Simulation summary

MnFe₁₄Rh in Cmmm | DFT-r2SCAN | shear modulus 75 GPa | modulus of elasticity in tension 197 GPa
RbNbSBr₄ in C2 | DFT-r2SCAN | shear modulus 5 GPa | modulus of elasticity in tension 14 GPa
YScO₂ in R-3m | DFT-r2SCAN | shear modulus 57 GPa | modulus of elasticity in tension 148 GPa
In₂SiTe in I-42d | r2SCAN+rVV10 | shear modulus 22 GPa | modulus of elasticity in tension 58 GPa
Ti₅Ga₂C₃ in R-3m | DFT-r2SCAN | shear modulus 129 GPa | modulus of elasticity in tension 306 GPa
LaBi₃Te₆ in R3m | r2SCAN+rVV10 | shear modulus 17 GPa | modulus of elasticity in tension 44 GPa
strontium orthogermanate (Sr₂GeO₄) in Pna2₁ | DFT-r2SCAN | shear modulus 45 GPa | modulus of elasticity in tension 114 GPa
cesium tungstate (Cs₂WO₄) in Pnma | DFT-r2SCAN | shear modulus 6 GPa | modulus of elasticity in tension 16 GPa